Q: What does r²SCAN + spin-orbit coupling give for Cr₂NiPt₉ in P4/mmm?
A: The mL(Ni) with spins along the c direction is 0.024 Bohr magnetons and the m_orb(Ni) for M ∥ a is 0.017 Bohr magnetons.

Task: estimate the DFT-r2SCAN result for Zr2MnIr3 in R-3m.
Answer: Ir-site Vzz -20.8 ×10²¹ V/m², asymmetry parameter of the electric field gradient at Ir 0.32, magnitude of CQ(Ir) 410 MHz and highest Ir NQR frequency 209 MHz

Q: What does HSE06 + spin-orbit coupling give for holes in LiAlSe₂ in Pna2₁?
A: The max. power factor/τ (T = 900 K) is 21 ×10¹⁰ W/(m K² s).

Task: estimate the DFT-r2SCAN result for LaIrGeN in P4/nmm.
Answer: Ir-site Vzz 11.9 ×10²¹ V/m² and asymmetry parameter of the electric field gradient at Ir 0.00

Task: estimate the HSE06 + spin-orbit coupling result for holes in Rb2SnAs2 in Ibam.
Answer: absolute Seebeck coefficient S(T = 300 K) at doping level N = 1e+18 cm⁻³ 539 μV K⁻¹, absolute Seebeck coefficient S(T = 300 K) at doping level N = 1e+19 cm⁻³ 343 μV K⁻¹, absolute Seebeck coefficient S(T = 300 K) at doping level N = 1e+20 cm⁻³ 165 μV K⁻¹ and absolute Seebeck coefficient S(T = 300 K) at doping level N = 1e+21 cm⁻³ 68 μV K⁻¹

Q: What does DFT-r2SCAN give for Pd₉PtBi₂ in P4/mmm?
A: The Pt-site Vzz is -11.2 ×10²¹ V/m² and the asymmetry parameter of the electric field gradient at Pt is 0.00.

Q: What does HSE06 + spin-orbit coupling give for holes in BiInO₄ in P2/c?
A: The max. power factor/τ (T = 300 K) is 25 ×10¹⁰ W/(m K² s), the max. power factor/τ (T = 600 K) is 36 ×10¹⁰ W/(m K² s) and the max. power factor/τ (T = 900 K) is 39 ×10¹⁰ W/(m K² s).

Q: What does DFT-r2SCAN give for TiMn in Fd3̄m?
A: The closest Mn–Mn contact distance is 2.76 Å and the closest Ti–Ti contact distance is 2.76 Å.

Q: What does DFT-r2SCAN give for the 193Ir Mössbauer spectrum of BaIrCu2 in R-3m?
A: The quadrupole splitting ΔEQ of Ir is 2.86 mm/s, the Ir-site Vzz is 18.5 ×10²¹ V/m² and the asymmetry parameter of the electric field gradient at Ir is 0.00.

Task: estimate the r²SCAN+U result for CuHg₂NiF₈ in P1̄.
Answer: magnitude of CQ(Hg) 62.2 MHz and highest Hg NQR frequency 31.7 MHz

Q: What does DFT-r2SCAN give for the 193Ir Mössbauer parameters of IrZnSn in P4/nmm?
A: The quadrupole splitting ΔEQ of Ir is 0.58 mm/s, the Ir-site Vzz is 3.78 ×10²¹ V/m² and the asymmetry parameter of the electric field gradient at Ir is 0.00.

Q: What does r²SCAN + spin-orbit coupling give for ScTi3Co4 in P4/mmm?
A: The mL(Sc) with spins along the c direction is -0.008 Bohr magnetons and the m_orb(Sc) for M ∥ a is -0.008 Bohr magnetons.